HSE06 on r²SCAN geometries run on a-InGaZnO4 model prepared by cooling at 3 K/ps, O atom (bonded to 1 Ga and 2 Zn; 3.97 Å from the defect) at an O vacancy holding two H (charge +2; as one H on metal and a hydroxyl; the missing O was bonded to 2 In and 1 Ga; nearest metals Ga at 1.9 Å, In at 2.0 Å, In at 2.3 Å, Ga at 3.3 Å and Zn at 3.6 Å) (remark: such values missed their lab check; a learned potential made the glass) finished: NQCC C_Q for ¹⁷O = 4.90 MHz